TaLiTeO6 (R3) by a fit to the RPA's screening (on r2SCAN's bands) -> inverse screening length μ 1.40 Å⁻¹
SiSe (silicon monoselenide) (Cmc21) by a fit to the RPA's screening (on r2SCAN's bands) -> inverse screening length μ 1.17 Å⁻¹
stannite copper zinc tin sulfide by a fit to the RPA's screening (on r2SCAN's bands) -> inverse screening length μ 1.26 Å⁻¹
Na2ZnSnS4 (I-4) by a fit to the RPA's screening (on r2SCAN's bands) -> inverse screening length μ 1.17 Å⁻¹
GaScO3 (Pna21) by a fit to the RPA's screening (on r2SCAN's bands) -> inverse screening length μ 1.44 Å⁻¹
Zn2HgMgS4 (I-42m) by a fit to the RPA's screening (on r2SCAN's bands) -> inverse screening length μ 1.24 Å⁻¹
Zn2SiTe4 (I-42m) by a fit to the RPA's screening (on r2SCAN's bands) -> inverse screening length μ 1.16 Å⁻¹
Sr3Ga3Ge2TaO14 (P321) by a fit to the RPA's screening (on r2SCAN's bands) -> inverse screening length μ 1.39 Å⁻¹
ilmenite-type zinc metagermanate by a fit to the RPA's screening (on r2SCAN's bands) -> inverse screening length μ 1.50 Å⁻¹
Al7ScN8 (Cm) by a fit to the RPA's screening (on r2SCAN's bands) -> inverse screening length μ 1.38 Å⁻¹